Calculated properties

formula  symmetry  case  method  remark  result
LaMoO6Sc  No. 149  p-type conduction  HSE06 + SOC  -  maximum S²σ/τ at 300 K 17 ×10¹⁰ W/(m K² s); maximum S²σ/τ at 600 K 26 ×10¹⁰ W/(m K² s); maximum S²σ/τ at 900 K 31 ×10¹⁰ W/(m K² s)
InS3Si  No. 12  free carriers (electrons)  HSE06 + SOC  -  maximum PF/τ at 300 K with a Seebeck coefficient of at least 100 μV/K in magnitude 9.3 ×10¹⁰ W/(m K² s)
Sr3ZrV2O9  C2  -  r2SCAN+U and HSE06  -  elastic tensor component C44 99.6 GPa; elastic tensor component C55 102 GPa; elastic tensor component C66 96.8 GPa; elastic tensor component C15 -3.6 GPa; elastic tensor component C25 11.8 GPa; elastic tensor component C35 3.9 GPa
GePb2S4  No. 14  -  r2SCAN+rVV10  without LO-TO splitting  highest-frequency Γ mode without LO–TO splitting 413 cm-1
AlS5Sr2Y  No. 36  at a temperature of 300 K  DFT-r2SCAN  -  median group velocity of heat-carrying phonons along the direction of highest thermal conductivity 1.8 km s⁻¹; median relaxation time τ of the heat carriers in the direction of maximum thermal conductivity 4.9 ps
Au2O4Zn  No. 141  -  DFT-r2SCAN  -  electron–LO-phonon coupling constant αe 0.976; polaron binding energy E_pol (electron) 49 meV; electron polaron effective mass 0.90 m0; αh 1.37; E_bind of the hole polaron 71 meV; hole polaron effective mass 2.3 m0
Ni3Sn4  No. 12  -  PBEsol + SOC  -  maximum phonon energy 31 meV
Sr4BiAsO  I4mm  -  r2SCAN+rVV10  -  vibrational Helmholtz energy A_vib at 50 K 24 meV/atom; vibrational Helmholtz energy A_vib at 100 K 18 meV/atom; vibrational Helmholtz energy A_vib at 200 K -7 meV/atom; vibrational Helmholtz energy A_vib at 298 K -44 meV/atom; vibrational Helmholtz energy A_vib at 600 K -201 meV/atom; vibrational Helmholtz energy A_vib at 1000 K -468 meV/atom
ordered BeGe0.5Si0.5As2  No. 82  -  r2SCAN + SOC  The undoped crystal's own electrons and holes change the coefficient by 10 μV/K or more up to 10¹⁸ per cm³ at 900 K, and the second set's often at heavier doping and lower temperature too. Those values hang on the gap, and on giving electrons and holes the same relaxation time. r2SCAN usually makes a gap too narrow. HSE06 gives these bands a gap of 1.15 eV  thermopower S (undoped, a direction, 600 K) -11 uV/K; thermopower S (undoped, a direction, 900 K) 34 uV/K; Sc (undoped, 600 K) 133 uV/K; Sc (undoped, 900 K) 153 uV/K
TiSe5  Cmcm  -  r2SCAN+rVV10  -  average phonon frequency 160 cm-1; θD (from mean phonon frequency) 307 K; maximum phonon gap width Δω_max 15 cm-1; ZPVE 29.8 meV/atom; isochoric specific heat capacity (298 K) 0.318 J/(g K)
Ba2P2S6  No. 14  at a temperature of 600 K  r2SCAN+rVV10  -  wavenumber below which modes carry 50% of the heat in a polycrystal with 100 nm grains 32 cm-1; wavenumber below which modes carry 90% of the heat in a polycrystal with 100 nm grains 77 cm-1
InAl4Sb5  Imm2  at 600 K  r2SCAN+rVV10  -  lattice thermal conductivity 8.4 W/(m·K); phonon thermal conductivity of the isotopically pure crystal 8.5 W/(m·K); lattice thermal conductivity including grain-boundary scattering (100 nm grains) 3.7 W/(m·K); lattice component of thermal diffusivity 6.3 mm²/s; CV/V 1.34 MJ/(m³ K); heat-capacity-weighted mean anharmonic linewidth relative to frequency (%) 1.1